Simulation summary

Compound	Symmetry	System	Method	Remark	Result
ZnBa2O3	C2/c	Cs incorporated on the Ba sublattice (CsBa) (site 1 of 2), 1 out of 8	r2SCAN+D3(BJ)	doubtful: it includes the strain energy of another functional's geometry	substitutional energy 4.29 eV
CoCl3	-	neutral vacancy on the Cl sublattice (VCl) in a sheet, in the chlorine-rich limit, using a cell of 32 atoms	mBEEF	doubtful: it includes the strain energy of another functional's geometry	energy of formation 7.13 eV
In2CdO4	I41/amd	Mg incorporated on the Cd sublattice (MgCd), 1 out of 4	r2SCAN	-	unit cell dimension a 6.461 angstrom; length of lattice vector c 9.144 angstrom; avg. dopant–NN distance (4 neighbors) 2.062 angstrom; per-atom volume change ΔV/V0 -1.985 %
HfCuNS	R-3m	I incorporated on the S sublattice (IS), 1 out of 8	r2SCAN	-	unit cell dimension a 3.666 angstrom; length of lattice vector c 30.22 angstrom; avg. dopant–NN distance (4 neighbors) 2.915 angstrom; per-atom volume change ΔV/V0 4.617 %